Computed values

Formula	Case	Method	Zn-C bond length (avg.) [Å]	Zn-O bond length (avg.) [Å]	Shortest intermolecular hydrogen–hydrogen contact distance [Å]	Closest intermolecular C···H contact [Å]	Shortest intermolecular carbon–carbon contact distance [Å]
solid Zn4(C5H9O2)4(Et)4 (C5H9O2 has SMILES [O-]CC1CCCO1)	crystal of discrete molecules packed in I41/a, 2 f.u. in the primitive cell	rev-vdW-DF2	1.969	2.115	2.06	2.81	3.75